formula & space group & system & measured & theory & remark & result \\
\hline
K2Ca6Si4O15 & P2/c & O vacancy, site 4g at 0.29 0.49 0.99 & - & HSE06 & further charges may be stable & (2+/0) transition level above the valence band 3.90 eV; (2+/0) transition level below the conduction band 2.75 eV \\
HfZrO$_4$ & Pc & defect pair of a Zr vacancy and an interstitial H atom (V$_{Zr}$–H$_{i}$), ordered mixed crystal & - & HSE06 & the host may rearrange around v_Zr–H_i(+1); the host may rearrange around v_Zr–H_i(0) & (+/0) donor level above the valence band 1.31 eV; (+/0) donor level below the conduction band 4.28 eV \\
LaGaTiO5 & C2/c & (100) surface, ending in O over O and LaGaTiO, from the bulk band edges & - & r2SCAN & - & valence band maximum below the vacuum level 6.6 eV \\
Ti$_2$FeNiSb$_2$ & R3m & (0001) slab, top layer Ti, then Fe, from the bulk band edges & - & HSE06 & - & valence band maximum below the vacuum level 3.9 eV \\
β-SnS & - & (010) slab, top layer Sn, then S, from the bulk band edges & SnS (Pnma): ionisation energy = 4.71 eV (single crystal, 300 K, XPS) & HSE06 & - & valence band maximum below the vacuum level 4.3 eV \\
LuNi$_4$Au & F$\bar{4}$3m & (100) slab, top layer Au, then 2 Ni & - & r2SCAN & - & workfunction 4.9 eV \\
Sr$_2$Mo$_{0.25}$Fe$_{0.75}$O$_4$ & Immm & chemically disordered alloy & - & r2SCAN+U & - & volume per atom 14 Å^3/atom \\
InGaZnO4 & P2/m & Mg on Zn's site next to a vacancy of O, an ordered alloy & - & r2SCAN & - & binding energy of the complex (energy cost of separating the pair) for Mg$_{Zn}^{×}$ + V$_{O}^{••}$ → (Mg$_{Zn}$–V$_{O}$)$^{••}$ -0.35 eV; binding energy of the complex (energy cost of separating the pair) for Mg$_{Zn}^{×}$ + V$_{O}^{×}$ → (Mg$_{Zn}$–V$_{O}$)$^{×}$ -0.44 eV \\
tetradymite-type Bi$_2$TeSe$_2$ & - & Pb substituting for Bi (Pb$_{Bi}$) & - & HSE06 & - & (0/−) acceptor level above the valence band 0.00 eV; (0/−) acceptor level below the conduction band 1.19 eV \\
Mn3P & I-4 & neutral P vacancy, P-rich & - & r2SCAN & - & energy of formation 2.8 eV \\
Sr4Bi2O & I4/mmm & (103) surface, ending in half a plane of Sr over Bi, from the bulk band edges & - & HSE06 & - & valence band maximum below the vacuum level 2.2 eV \\
CuPt-ordered InGaAs2 & R3m & (11-20) surface, ending in InGaAs2 over InGaAs2 & - & r2SCAN+rVV10 & - & E$_{surf}$ 0.7 J/m2 \\
C$_{14}$H$_{16}$CdN$_2$O$_6$S & C2/c & (001) slab, top layer H, then 2 O & - & r2SCAN+rVV10 & - & vertical relaxation of surface hydrogen (negative towards the centre of the slab) -0.01 angstrom \\
LaNi$_2$Si & R$\bar{3}$m & neutral La vacancy (V$_{La}$), at the La-rich extreme & - & r2SCAN & - & unrelaxed defect formation energy 3.70 eV; change in total magnetization 0.0 Bohr magnetons \\
C$_{12}$H$_{10}$O$_2$PbS$_2$ & P2$_1$/c & - & - & r2SCAN+rVV10 & - & exfoliation energy per unit area 38.7 meV Å⁻²; layer exfoliation energy (ΔE$_{exf}$) 28 meV atom⁻¹; monolayer IP 4.59 eV \\
marcasite-type RuSb$_2$ & Pnnm & - & - & r2SCAN with HSE06 band edges & - & p-type doping limit above the VBM -0.62 eV; n-type pinning energy below the conduction band minimum -1.20 eV \\